DFT results

formula  case  method  theoretical largest spacing between adjacent energy levels near the Fermi level [eV]  theoretical energy of the lowest unoccupied state relative to the highest occupied state [eV]
PdGeSe4  sheet  DFT (LDA)  0.363  0.363